Computed values

At the HSE06+D3(BJ) level, InSiS3 in No. 162 shows a hole mass (harmonic mean over directions) of 1.230 m_e, a shear modulus (Hill average) of 23.68 GPa, a Young's modulus (Hill average) of 59.74 GPa, an elastic constant C11 of 137.2 GPa, an elastic constant C12 of 40.83 GPa and an elastic constant C13 of 11.02 GPa.
According to r2SCAN+D3(BJ)+SOC, In2Sc3La2N7 in No. 160 has a hole mass (harmonic mean over directions) of 0.785 m_e.